{"compound": "LaTi3Si4", "space_group": "Pm, No. 6", "method": "PBEsol", "DOS within ~0.4 eV of EF [states/eV per atom]": 0.632}
{"compound": "ordered Hf0.75Zr0.25O2", "space_group": "Pmm2, No. 25", "system": "neutral Hf-site vacancy (site 2 of 2), 24-atom cell, from the pure elements", "method": "PBEsol", "remark": "doubtful", "energy of formation [eV]": 16.6}
{"compound": "yttrium oxychloride (101) surface", "space_group": "P4/nmm, No. 129", "system": "9.9 Å film", "method": "LDA", "CBM depth below vacuum [eV]": 2.5}
{"compound": "TiCoGe", "space_group": "P-62m, No. 189", "method": "r2SCAN", "remark": "doubtful: it includes the strain energy of another functional's geometry", "ΔEf [eV/atom]": -0.6}
{"compound": "IrMn (110) surface", "space_group": "P4/mmm, No. 123", "system": "9.2 Å film", "method": "PET-OMat-S (machine-learned potential)", "surface energy γ [J/m²]": 2.5}
{"compound": "ordered Mg0.25Zn0.75S0.5Se0.5", "space_group": "P3m1, No. 156", "method": "PBEsol", "lattice constant a [Å]": 3.926, "cell length c [Å]": 12.97}
{"compound": "ordered LuSe0.5S0.5", "space_group": "P4/mmm, No. 123", "method": "PBE", "bulk modulus K [GPa]": 92}
{"compound": "ThWB4", "space_group": "Cmmm, No. 65", "system": "substitutional La impurity at the Th site, 1 in 4", "method": "r²SCAN+SOC", "remark": "doubtful: it includes the strain energy of another functional's geometry", "energy of substitution [eV]": 0.4}
{"compound": "MgO", "space_group": "Fm-3m", "system": "(001) surface, 4.2 Å film", "method": "PBE", "CBM depth below vacuum [eV]": 2.0, "experiment": "MgO (Fm-3m): electron affinity 1.2 eV"}
{"compound": "Sb2SSeTe", "space_group": "R3m, No. 160", "method": "PET-MAD-S 1.6+D3(BJ) (machine-learned potential)", "ΔEf [eV/atom]": -0.2}
{"compound": "ordered Ge0.5SiSn0.5C", "space_group": "P3m1, No. 156", "system": "substitutional Bi impurity at the Si site (next to 4 C), 1 in 8", "method": "PBEsol", "DOS within ~0.4 eV of EF [states/eV per atom]": 0.143}
{"compound": "ordered Na0.5Li0.5Pd3", "space_group": "C2/m, No. 12", "system": "substitutional Pt impurity at the Pd site (next to 3 Li, 1 Na and 8 Pd), under +2% of biaxial strain in the (001) plane ({101} on the underlying tetragonal axes), 4.17% Pt", "method": "optB88-vdW", "DOS within ~0.4 eV of EF [states/eV per atom]": 0.960}